DFT results

Sr5CaAg4Li2 (space group C2/m, monoclinic)
functional: PET-OMat-S (machine-learned potential)
shear modulus (Hill average): 8.69 GPa
Young's modulus (Hill average): 23.15 GPa
Poisson's ratio (Hill average): 0.332
longitudinal speed of sound in a polycrystal: 2.909 km/s
transverse speed of sound in a polycrystal: 1.460 km/s
elastic Debye temperature: 154.6 K

YInSe2 (space group R-3m, rhombohedral)
functional: PET-OMAD-S (machine-learned potential)
shear modulus (Hill average): 22.76 GPa
Young's modulus (Hill average): 57.33 GPa
elastic constant C11: 69.24 GPa
elastic constant C12: 20.51 GPa
elastic constant C13: 27.05 GPa
elastic constant C33: 70.33 GPa

La2Se2HF (space group P-6m2, hexagonal)
functional: SevenNet-l3i5 (machine-learned potential)
shear modulus (Hill average): 38.99 GPa
Young's modulus (Hill average): 99.47 GPa
elastic constant C11: 142.2 GPa
elastic constant C12: 67.96 GPa
elastic constant C13: 36.02 GPa
elastic constant C33: 113.3 GPa

Ga7P3As2Sb2 (space group R3m, rhombohedral)
functional: PET-OMat-S (machine-learned potential)
shear modulus (Hill average): 35.86 GPa
Young's modulus (Hill average): 89.23 GPa
elastic constant C11: 109.4 GPa
elastic constant C12: 33.32 GPa
elastic constant C13: 28.59 GPa
elastic constant C33: 123.3 GPa

Zr4W (space group I4/m, tetragonal)
functional: PET-OMat-S (machine-learned potential)
shear modulus (Hill average): 23.89 GPa
Young's modulus (Hill average): 65.69 GPa
elastic constant C11: 114.4 GPa
elastic constant C12: 71.36 GPa
elastic constant C13: 69.89 GPa
elastic constant C33: 140.6 GPa

Ca3ZnO4 (space group Pm-3m)
functional: rigid-ion Morse (force field)
shear modulus (Hill average): 70.61 GPa
Young's modulus (Hill average): 178.3 GPa
highest zone-centre vibration of the computed cell: 576.3 cm⁻¹
Poisson's ratio (Hill average): 0.262
longitudinal speed of sound in a polycrystal: 7.361 km/s
transverse speed of sound in a polycrystal: 4.178 km/s

Sc2YAl2N5 (space group R-3m, rhombohedral)
functional: PET-MAD-S 1.6 (machine-learned potential)
shear modulus (Hill average): 139.9 GPa
Young's modulus (Hill average): 341.3 GPa
elastic constant C11: 404.2 GPa
elastic constant C12: 123.6 GPa
elastic constant C13: 77.73 GPa
elastic constant C33: 459.8 GPa

Rb2SeSO5 (space group P1)
functional: PBEsol
shear modulus (Hill average): 6.36 GPa
Young's modulus (Hill average): 16.78 GPa
Poisson's ratio (Hill average): 0.320
longitudinal speed of sound in a polycrystal: 2.740 km/s
transverse speed of sound in a polycrystal: 1.409 km/s

Pd2Ni2GeSi (space group P4mm, tetragonal)
functional: PET-OMat-S (machine-learned potential)
shear modulus (Hill average): 54.13 GPa
Young's modulus (Hill average): 146.8 GPa
elastic constant C11: 206.4 GPa
elastic constant C12: 160.3 GPa
elastic constant C13: 127.7 GPa
elastic constant C33: 295.9 GPa

V2TaNbC4 (space group P2/m, monoclinic)
functional: PET-OMat-S (machine-learned potential)
shear modulus (Hill average): 176.3 GPa
Young's modulus (Hill average): 437.5 GPa
Poisson's ratio (Hill average): 0.241
longitudinal speed of sound in a polycrystal: 7.745 km/s
transverse speed of sound in a polycrystal: 4.526 km/s
elastic Debye temperature: 688.6 K

Ba2SrCaSb2 (space group P-4m2, tetragonal)
functional: optB88-vdW
shear modulus (Hill average): 11.46 GPa
Young's modulus (Hill average): 30.13 GPa
elastic constant C11: 44.37 GPa
elastic constant C12: 17.01 GPa
elastic constant C13: 17.97 GPa
elastic constant C33: 48.53 GPa

LuScSe2 (space group R-3m, rhombohedral)
functional: PET-MAD-S 1.6 (machine-learned potential)
shear modulus (Hill average): 40.21 GPa
Young's modulus (Hill average): 104.3 GPa
elastic constant C11: 137.3 GPa
elastic constant C12: 47.38 GPa
elastic constant C13: 71.70 GPa
elastic constant C33: 114.4 GPa

Na2SiN2 (space group C2/m, monoclinic)
functional: PBEsol
remark: doubtful: it relaxed to a cell whose proportions differ from the given one's by over 8%
shear modulus (Hill average): 12.49 GPa
Young's modulus (Hill average): 34.13 GPa
Poisson's ratio (Hill average): 0.366

SrPbSO6 (space group P312, trigonal)
functional: PET-OMat-S (machine-learned potential)
shear modulus (Hill average): 42.32 GPa
Young's modulus (Hill average): 109.4 GPa
elastic constant C11: 193.4 GPa
elastic constant C12: 102.4 GPa
elastic constant C13: 40.71 GPa
elastic constant C33: 103.7 GPa

GaAlAsSb (space group R3m)
functional: PBEsol
shear modulus (Hill average): 32.76 GPa
Young's modulus (Hill average): 83.06 GPa
elastic constant C11: 107.1 GPa
elastic constant C12: 39.24 GPa
elastic constant C13: 31.17 GPa
elastic constant C33: 119.6 GPa

Ti3Mo2Co (space group P4/mmm, tetragonal)
functional: EAM (force field)
shear modulus (Hill average): 67.73 GPa
Young's modulus (Hill average): 177.2 GPa
elastic constant C11: 224.3 GPa
elastic constant C12: 123.7 GPa
elastic constant C13: 125.7 GPa
elastic constant C33: 192.2 GPa